{"formula": "clean GaN(11-20) surface", "case": "reaction B(C2H5)3(g) → B(C2H5)2* + C2H5* (dissociative adsorption; B(C2H5)2 goes to the N atom and C2H5 to the Ga atom) at two bonded surface atoms (bare Ga and bare N), A_cell = 1.14 nm²", "xc": "transition-state theory on r2SCAN+rVV10", "remark": "this method missed its lab check on barriers", "log10 of the rate constant of crossing the barrier in s⁻¹ (from the adsorbed state, 700 °C)": 11.0, "log10 of the rate constant of crossing the barrier in s⁻¹ (from the adsorbed state, 900 °C)": 11.4, "log10 of the rate constant of crossing the barrier in s⁻¹ (from the adsorbed state, 1100 °C)": 11.7}